Computed values

α-cristobalite SiO2(101) with 4.9 NH2 per nm², etch step (*O)2SiF2 + HF(g) → (*O)SiF3 + *OH (HF breaking the Si-O back bond, with a neighbouring group of the surface as the proton's relay; once the site has reacted with 1 HF), 1.63 nm² cell
functional: RPBE//r2SCAN+rVV10
remark: not checked against measurements; the surface is metastable, as it has a lower form
reactant adsorption energy (negative if bound): -0.39 eV
reaction energy ΔEr (product relative to isolated reactants): -0.27 eV